Compound	Symmetry	System	Theory	Result
orthorhombic BaFe₂O₄	Cmc2₁	at a temperature of 600 K	r2SCAN+U	lattice thermal conductivity 1.4 W/(m K); isotopically pure lattice thermal conductivity 1.4 W/(m K); lattice thermal conductivity in 100 nm grains 1.2 W/(m K); lattice thermal diffusivity 0.55 mm²/s; isochoric heat capacity 2.49 MJ/(m³ K); heat capacity weighted anharmonic linewidth percent of frequency 5.8
NiTaO4	P2/c	at 300 K	r2SCAN+U	frequency below which heat is carried (50%) 67 cm-1; frequency below which heat is carried (90%) 242 cm-1
monoclinic YAgSeS	P2₁	-	DFT (r2SCAN)	mean phonon frequency (Ag) 73 cm-1; mean phonon frequency (Y) 133 cm-1; mean phonon frequency (Se) 141 cm-1; mean phonon frequency (S) 221 cm-1
tetragonal Ba₂YNbO₆	I4/m	-	DFT (r2SCAN)	highest mode slope 6.3 cm-1/GPa; highest mode Gruneisen parameter 1.14; least Gruneisen parameter of modes from 50 cm-1 0.4; bulk modulus 143 GPa